{"compound": "Na4BaBi2", "space_group": "R-3m", "method": "r2SCAN+rVV10", "mean Bader basin volume (Na) [Å³]": 12.1, "mean Bader basin volume (Ba) [Å³]": 32.8, "mean Bader basin volume (Bi) [Å³]": 73.4}
{"compound": "Mg4B6O12Se", "space_group": "I-43m", "method": "DFT (r2SCAN)", "mean Bader basin volume (Mg) [Å³]": 5.2, "mean Bader basin volume (B) [Å³]": 1.2, "mean Bader basin volume (O) [Å³]": 13.5, "mean Bader basin volume (Se) [Å³]": 40.8}
{"compound": "Fr2CuO2", "space_group": "I4/mmm", "method": "r2SCAN+rVV10", "mean Bader basin volume (Fr) [Å³]": 38.5, "mean Bader basin volume (Cu) [Å³]": 21.6, "mean Bader basin volume (O) [Å³]": 17.2}
{"compound": "Ca4AuIn", "space_group": "P21/m", "method": "DFT (r2SCAN)", "mean Bader basin volume (Ca) [Å³]": 17.8, "mean Bader basin volume (Au) [Å³]": 51.4, "mean Bader basin volume (In) [Å³]": 62.7}
{"compound": "In(TeO3)Cl", "space_group": "P21/c", "method": "r2SCAN+rVV10", "mean Bader basin volume (In) [Å³]": 12.0, "mean Bader basin volume (Te) [Å³]": 17.2, "mean Bader basin volume (Cl) [Å³]": 28.7, "mean Bader basin volume (O) [Å³]": 13.4}
{"compound": "C14H17ClN2O3", "space_group": "P-1", "method": "r2SCAN+rVV10", "mean Bader basin volume (C) [Å³]": 8.9, "mean Bader basin volume (H) [Å³]": 6.3, "mean Bader basin volume (O) [Å³]": 16.3, "mean Bader basin volume (N) [Å³]": 11.3, "mean Bader basin volume (Cl) [Å³]": 29.0}
{"compound": "Ca2HgOsO6", "space_group": "R3", "method": "DFT (r2SCAN)", "mean Bader basin volume (Ca) [Å³]": 12.0, "mean Bader basin volume (Hg) [Å³]": 22.6, "mean Bader basin volume (Os) [Å³]": 10.3, "mean Bader basin volume (O) [Å³]": 14.7}
{"compound": "Zr8C3ON4", "space_group": "R-3m", "method": "DFT (r2SCAN)", "mean Bader basin volume (Zr) [Å³]": 11.6, "mean Bader basin volume (C) [Å³]": 14.2, "mean Bader basin volume (O) [Å³]": 11.9, "mean Bader basin volume (N) [Å³]": 12.9}
{"compound": "CsPaTe2Cl", "space_group": "P21/m", "method": "r2SCAN+rVV10", "mean Bader basin volume (Cs) [Å³]": 39.7, "mean Bader basin volume (Pa) [Å³]": 23.0, "mean Bader basin volume (Te) [Å³]": 49.4, "mean Bader basin volume (Cl) [Å³]": 33.5}
{"compound": "Cm2SiI2", "space_group": "P-3m1", "method": "r2SCAN+rVV10", "mean Bader basin volume (Cm) [Å³]": 22.1, "mean Bader basin volume (Si) [Å³]": 31.9, "mean Bader basin volume (I) [Å³]": 45.9}
{"compound": "Gd3Os", "space_group": "Pnma", "method": "DFT (r2SCAN)", "mean Bader basin volume (Gd) [Å³]": 24.3, "mean Bader basin volume (Os) [Å³]": 36.4}
{"compound": "Sr4P3", "space_group": "I-43d", "method": "r2SCAN+rVV10", "mean Bader basin volume (Sr) [Å³]": 19.8, "mean Bader basin volume (P) [Å³]": 38.8}
{"compound": "Hf4NbRh3", "space_group": "Pmmm", "method": "DFT (r2SCAN)", "mean Bader basin volume (Hf) [Å³]": 14.3, "mean Bader basin volume (Nb) [Å³]": 19.6, "mean Bader basin volume (Rh) [Å³]": 21.6}
{"compound": "EuAuGe", "space_group": "Imm2", "method": "DFT (r2SCAN)", "mean Bader basin volume (Eu) [Å³]": 19.4, "mean Bader basin volume (Au) [Å³]": 26.1, "mean Bader basin volume (Ge) [Å³]": 21.3}
{"compound": "Zr3Pt3In2Al", "space_group": "Amm2", "method": "DFT (r2SCAN)", "mean Bader basin volume (Zr) [Å³]": 14.3, "mean Bader basin volume (Pt) [Å³]": 27.4, "mean Bader basin volume (In) [Å³]": 19.4, "mean Bader basin volume (Al) [Å³]": 7.2}
{"compound": "Mn4Co3Ni", "space_group": "P4/mmm", "method": "DFT (r2SCAN)", "mean Bader basin volume (Mn) [Å³]": 10.7, "mean Bader basin volume (Co) [Å³]": 12.6, "mean Bader basin volume (Ni) [Å³]": 13.3}
{"compound": "Zr2MnGe2", "space_group": "P4/mbm", "method": "DFT (r2SCAN)", "mean Bader basin volume (Zr) [Å³]": 15.5, "mean Bader basin volume (Mn) [Å³]": 16.2, "mean Bader basin volume (Ge) [Å³]": 21.4}
{"compound": "TlSmSe2", "space_group": "R-3m", "method": "r2SCAN+rVV10", "mean Bader basin volume (Tl) [Å³]": 30.9, "mean Bader basin volume (Sm) [Å³]": 18.7, "mean Bader basin volume (Se) [Å³]": 34.4}
{"compound": "HfZrRuIr", "space_group": "F-43m", "method": "DFT (r2SCAN)", "mean Bader basin volume (Hf) [Å³]": 12.9, "mean Bader basin volume (Zr) [Å³]": 12.6, "mean Bader basin volume (Ru) [Å³]": 20.4, "mean Bader basin volume (Ir) [Å³]": 23.8}
{"compound": "Ca3Ag2In7", "space_group": "R-3m", "method": "DFT (r2SCAN)", "mean Bader basin volume (Ca) [Å³]": 16.7, "mean Bader basin volume (Ag) [Å³]": 24.2, "mean Bader basin volume (In) [Å³]": 29.2}
{"compound": "Ba6Rh2IBr3", "space_group": "C2/m", "method": "r2SCAN+rVV10", "mean Bader basin volume (Ba) [Å³]": 30.8, "mean Bader basin volume (Rh) [Å³]": 40.6, "mean Bader basin volume (I) [Å³]": 47.9, "mean Bader basin volume (Br) [Å³]": 42.7}
{"compound": "ordered Na2.5Li1.5TiS4", "space_group": "C2/c", "method": "DFT (r2SCAN)", "mean Bader basin volume (Na) [Å³]": 9.6, "mean Bader basin volume (Li) [Å³]": 3.7, "mean Bader basin volume (Ti) [Å³]": 10.1, "mean Bader basin volume (S) [Å³]": 36.7}
{"compound": "NaCoNbS3", "space_group": "P21/m", "method": "DFT (r2SCAN)", "mean Bader basin volume (Na) [Å³]": 9.5, "mean Bader basin volume (Co) [Å³]": 11.3, "mean Bader basin volume (Nb) [Å³]": 12.3, "mean Bader basin volume (S) [Å³]": 25.9}
{"compound": "Y4CuZn2Ga", "space_group": "R-3m", "method": "DFT (r2SCAN)", "mean Bader basin volume (Y) [Å³]": 17.2, "mean Bader basin volume (Cu) [Å³]": 26.5, "mean Bader basin volume (Zn) [Å³]": 26.4, "mean Bader basin volume (Ga) [Å³]": 29.8}